Simulation summary

crystal, symmetry, functional, shear modulus (Hill average) [GPa], Young's modulus (Hill average) [GPa], elastic constant C11 [GPa], elastic constant C12 [GPa], elastic constant C13 [GPa], elastic constant C33 [GPa]
IrCo3Si4, R3, r2SCAN, 108.9, 285.2, 388.1, 173.6, 173.8, 433.4